| compound | space group | theory | remark | YB₂–LaB₂ mixing energy (P6/mmm endmembers as reference) [meV/atom] |
|---|---|---|---|---|
| rhombohedral Y₂LaB₆ | R3̄m | LDA (VWN) | doubtful: it includes the strain energy of another functional's geometry | 52.19 |